First-principles data

Task: estimate the rVV10 result for Mg₂Al₂Te₄Se (#164) (+1% strain applied along the [11̄00] axis).
Answer: lowest optical phonon at the zone centre (negative if imaginary) 27.48 cm⁻¹

In experiments on SiO2 (amorphous), the Poisson's ratio is 0.17, the longitudinal speed of sound is 5.96 km/s (typical value for silica optical fibre) and the Debye temperature is 495 K (from elastic constants, from low-temperature elastic constants). In experiments on SiO2 (amorphous, vitreous silica), the transverse speed of sound is 3750 m/s (ultrasonics).
Q: What does DFT-PBEsol give for pyrite-type SiO2 (Pa-3)?
A: The Poisson's ratio (Hill average) is 0.220, the longitudinal speed of sound in a polycrystal is 11.85 km/s, the transverse speed of sound in a polycrystal is 7.101 km/s and the elastic Debye temperature is 1202 K.

Task: estimate the TASK result for Cd₅MgS₄TeSe (#6).
Answer: electron effective mass 0.22 m_e

Task: estimate the PET-OMat-S+D3(BJ) (machine-learned potential) result for NaCaCoH₆ (#216).
Answer: longitudinal speed of sound in a polycrystal 5.710 km/s, transverse speed of sound in a polycrystal 3.389 km/s and elastic Debye temperature 537.3 K